First-principles data

Task: estimate the r2SCAN meta-GGA result for Pt2Ge (I4/mmm).
Answer: CIE L* 82, CIELAB a* 0.00, b* value 7 and CIELAB chroma C* 7

Q: What does r2SCAN+rVV10 give for IrTeSe4 (C2/m) (remark: metallic, and in good metals electrons carry most of the heat)?
A: The bulk-to-shear modulus ratio is 1.75, the P-wave velocity V_P is 3.21 km s⁻¹, the speed of sound (transverse waves) is 1.83 km s⁻¹, the average sound velocity is 2.03 km s⁻¹, the Debye temp. is 213 K and the minimum lattice thermal conductivity κ_min is 0.47 W/(m·K).

Q: What does r2SCAN+U give for La3Fe2O10 (C2/m)?
A: The second-order elastic constant C11 is 178 GPa, the second-order elastic constant C12 is 92.7 GPa, the second-order elastic constant C13 is 103 GPa, the second-order elastic constant C22 is 232 GPa, the second-order elastic constant C23 is 99.7 GPa and the second-order elastic constant C33 is 140 GPa.

Task: estimate the r2SCAN meta-GGA result for Sc12Cu5Bi (Immm).
Answer: average volume per atom 20.8 Å3/atom

Q: What does r2SCAN+rVV10 give for LiGaThCl6 (P-31c)?
A: The Ga 4s orbital occupancy per atom is 2.0, the occupied Ga 4s band center relative to the valence band maximum is -2.44 eV, the Ga 4p orbital occupancy per atom is 0.8, the Th 6d orbital occupancy per atom is 2.0, the Th 5f orbital occupancy per atom is 0.6 and the occupied Th 5f band center relative to the valence band maximum is -2.24 eV.

Task: estimate the r2SCAN meta-GGA result for Hf2TiIn3 (Cmmm).
Answer: average QTAIM atomic volume of Hf 18.6 Å^3, average QTAIM atomic volume of Ti 14.1 Å^3 and average QTAIM atomic volume of In 24.2 Å^3

Q: What does r2SCAN meta-GGA give for La2Rh4CuP3 (P-4m2)?
A: The magnitude of C_Q(Cu) is 3.69 MHz and the highest pure quadrupole resonance frequency of copper is 1.84 MHz.

Q: What does r2SCAN meta-GGA give for Sc4MgNi (F-43m)?
A: The Fermi-level DOS projected onto Sc 3d orbitals (per eV per Sc atom) is 0.97 and the Fermi-level DOS projected onto Ni 3d orbitals (per eV per Ni atom) is 0.27.

Q: What does r2SCAN meta-GGA give for KPbGaF6 (P312)?
A: The formation energy from the elements is -2.81 eV/atom.

Task: estimate the r2SCAN+U result for Cs4PuO5 (I4).
Answer: mean net atomic charge of Cs from Bader analysis 0.83 e, mean net atomic charge of Pu from Bader analysis 2.52 e and mean net atomic charge of O from Bader analysis -1.17 e

Q: What does r2SCAN+U give for BiMnAlO5 (Pbam)?
A: The electron effective mass along the b axis is 3.1 m_e, the a-axis electron effective mass is 3.4 m_e and the effective mass of electrons along the crystallographic c axis is 3.7 m_e.

Q: What does r2SCAN meta-GGA give for HfRhPtZn (I-4m2)?
A: The average volume per atom is 15.5 Å3/atom.

Task: estimate the r2SCAN+rVV10 result for Ba3YScS6 (R-3c).
Answer: magnitude of C_Q(S) 1.34 MHz and highest pure quadrupole resonance frequency of sulfur 0.690 MHz

Task: estimate the r2SCAN meta-GGA result for CaLa3Sn12 (P4/mmm).
Answer: La 5d orbital occupancy per atom 2.4, band center ε_5d − E_F of occupied La states -2.97 eV, La 4f orbital occupancy per atom 0.2, band center ε_4f − E_F of occupied La states -1.24 eV, Sn 5s orbital occupancy per atom 1.5 and band center ε_5s − E_F of occupied Sn states -7.06 eV

Task: estimate the r2SCAN+rVV10 result for the 121Sb Mössbauer spectrum of RuSb4 (C2/c).
Answer: ⟨δ⟩ relative to InSb -0.49 mm/s

Q: What does r2SCAN meta-GGA give for ErMgSn (I4/mmm)?
A: The Fermi-level DOS projected onto Er 5d orbitals (per eV per Er atom) is 0.56, the Fermi-level DOS projected onto Sn 5s orbitals (per eV per Sn atom) is 0.010 and the Fermi-level DOS projected onto Sn 5p orbitals (per eV per Sn atom) is 0.22.

Q: What does r2SCAN+rVV10 give for BiCdO2At (P21/m)?
A: The Bi 6s orbital occupancy per atom is 1.7, the occupied Bi 6s band center relative to the valence band maximum is -8.88 eV, the Bi 6p orbital occupancy per atom is 1.5, the occupied Bi 6p band center relative to the valence band maximum is -3.76 eV, the Cd 4d orbital occupancy per atom is 9.9 and the occupied Cd 4d band center relative to the valence band maximum is -7.54 eV.

Task: estimate the r2SCAN+rVV10 result for RhI2Cl (C2/m).
Answer: m_e* 1.20 m_e

Task: estimate the r2SCAN meta-GGA result for Sr2BiScO6 (R-3).
Answer: principal EFG component V_zz at the Sr site 5.28 ×10²¹ V/m², EFG asymmetry (Sr) 0.00, magnitude of C_Q(Sr) 38.9 MHz, highest pure quadrupole resonance frequency of strontium 6.48 MHz, principal EFG component V_zz at the Bi site 2.39 ×10²¹ V/m² and EFG asymmetry (Bi) 0.00

Q: What does r2SCAN meta-GGA give for YRh5P2 (Immm)?
A: The principal EFG component V_zz at the Y site is 5.76 ×10²¹ V/m², the EFG asymmetry (Y) is 0.13, the principal EFG component V_zz at the P site is 5.03 ×10²¹ V/m² and the EFG asymmetry (P) is 0.22.

Q: What does r2SCAN meta-GGA give for Na2SbB3O8 (P21/c)?
A: The electron effective mass along a direction 25° from [100] is 0.61 m_e, the electron effective mass along the b axis is 0.69 m_e and the electron effective mass along a direction 6° from [101] is 0.76 m_e.

Task: estimate the r2SCAN meta-GGA result for Ca5Zn6 (Cmmm).
Answer: Zn 3d orbital occupancy per atom 10 and band center ε_3d − E_F of occupied Zn states -7.34 eV

Q: What does r2SCAN shifted to the HSE06 gap give for diopside-type CaMgGe2O6?
A: The n (λ = 589 nm, E at 22° to c) is 1.75, the refractive index along the b axis at 589 nm is 1.77 and the RI at 589 nm (vibration direction 37° from a) is 1.80.

Task: estimate the r2SCAN+rVV10 result for KLiNbBr6 (C2/c).
Answer: N_v at room temperature 2.5e+20 cm⁻³, separation of the two highest valence bands in the VBM spin channel 0.00 eV and absolute VBM↑–VBM↓ separation 1.85 eV

Task: estimate the r2SCAN meta-GGA result for Zr2NiAl8 (P4/mmm).
Answer: average volume per atom 16.4 Å3/atom

Q: What does r2SCAN meta-GGA give for TbPdGa2 (Cmcm)?
A: The intraband plasma frequency is 4.36 eV, the RMS Fermi velocity is 5.88 ×10⁵ m/s, the electrical resistivity times electron MFP is 15.9 ×10⁻¹⁶ Ω m², the smallest principal plasma frequency is 4.29 eV, the maximum plasma frequency is 4.47 eV and the resistivity–mean free path product along the best axis is 14.2 ×10⁻¹⁶ Ω m².

Task: estimate the r2SCAN shifted to the HSE06 gap result for GaMoSbO6 (P42nm).
Answer: refractive index extrapolated to infinite wavelength 2.22, high-frequency dielectric constant 4.95, n(589 nm) 2.68, birefringence Δn at long wavelengths 0.181, birefringence (λ = 589 nm) 0.313 and E_onset (direct absorption, α = 1/μm) 2.00 eV

Task: estimate the r2SCAN meta-GGA result for SrHg2In2 (I4/mmm).
Answer: Hg 5d orbital occupancy per atom 9.9, band center ε_5d − E_F of occupied Hg states -7.80 eV, In 5s orbital occupancy per atom 1.4, band center ε_5s − E_F of occupied In states -5.35 eV, In 5p orbital occupancy per atom 2.6 and band center ε_5p − E_F of occupied In states -2.90 eV

Q: What does r2SCAN+rVV10 give for Mg3BiSb (P3m1)?
A: The principal EFG component V_zz at the Bi site is 13.9 ×10²¹ V/m², the EFG asymmetry (Bi) is 0.00, the magnitude of C_Q(Bi) is 142 MHz, the highest pure quadrupole resonance frequency of bismuth is 23.7 MHz, the principal EFG component V_zz at the Sb site is 2.11 ×10²¹ V/m² and the EFG asymmetry (Sb) is 0.00.

Q: What does r2SCAN meta-GGA give for Mn2Pt9Au (P4/mmm)?
A: The Mn-projected spin moment magnitude from a calculation with spin-orbit coupling is 4.04 μ_B, the Pt-projected spin moment magnitude from a calculation with spin-orbit coupling is 0.13 μ_B and the net spin magnetisation including spin-orbit coupling is 9.24 μB per formula unit.

Task: estimate the r2SCAN+rVV10 result for NaLi2AsI6 (R3).
Answer: valence-band separation E_v1 − E_v2 0.07 eV

Q: What does r2SCAN+rVV10 give for Mg2CdSb2 (P3m1)?
A: The Cd 4d orbital occupancy per atom is 10, the occupied Cd 4d band center relative to the valence band maximum is -9.27 eV, the Sb 5s orbital occupancy per atom is 1.8, the occupied Sb 5s band center relative to the valence band maximum is -9.47 eV, the Sb 5p orbital occupancy per atom is 4.8 and the occupied Sb 5p band center relative to the valence band maximum is -2.59 eV.